Simulation summary

With GFN1-xTB (tight binding), we obtain for zinc-blende AlP (F-43m) (-1.2% biaxial strain in the (001) plane) a V/N of 21.2 Å^3/atom.